crystal	space group	method	remark	mixing enthalpy with respect to P21/m BiSb3S6 and P21/m BiSb3Te6 [meV/atom]
BiS3Sb3Te3	Pm	DFT (PBEsol)	doubtful: the cell and its end members may not have kept one structure	30.91